PET-MAD-S 1.6 (machine-learned potential) run on Na3Pb2Cl8 [P-1] finished: VRH shear modulus G = 7.31 GPa, aggregate Young's modulus Y (VRH) = 18.03 GPa, highest zone-center phonon frequency of the computed cell = 214.5 1/cm, Poisson's ratio (Hill) = 0.232, polycrystalline P-wave velocity = 2.484 km/s, transverse sound velocity v_t of the polycrystalline aggregate = 1.467 km/s
PET-MAD-S 1.6 (machine-learned potential) run on trigonal TiMo₂RuN₄ [No. 164] (remark: doubtful: the cell is unstable against strain in DFT) finished: VRH shear modulus G = 132.4 GPa, aggregate Young's modulus Y (VRH) = 340.4 GPa, C11 = 400.0 GPa, C12 = 179.4 GPa, C13 = 186.3 GPa, C33 = 491.8 GPa